Calculated properties

With GGA-PBEsol, we obtain for Co(Ag) in gamma-CuTi-type TiAg (1/16 substitution) a substitution energy E_sub of 0.65 eV.